Computed values

formula; system; theory; remark; log10 k (k in s⁻¹) at 150 °C, starting from the adsorbed state; log10 k (k in s⁻¹) at 250 °C, starting from the adsorbed state; log10 k (k in s⁻¹) at 350 °C, starting from the adsorbed state
non-crystalline Al2O3 with 7.2 F atoms per square nanometre; ligand transfer F* + NbCl5 → Cl* + NbFCl4, which hands Cl to a top Al atom (originally bonded to 2 O and 2 F), A = 1.11 nm² per surface cell; transition-state theory on ωB97M-V//r2SCAN+rVV10; "r2SCAN+rVV10 missed its lab check on barriers; a higher saddle may lie on the way; one patch of a glass that a learned potential made; the products lie above the transition state; the surface is metastable, as it has a lower form"; 4.9; 6.4; 7.4